Calculated properties

formula & space group & method & average electron effective mass [m_0] \\
\hline
trigonal CsTaTeO$_{6}$ & P312 & DFT (PBEsol) & 0.62 \\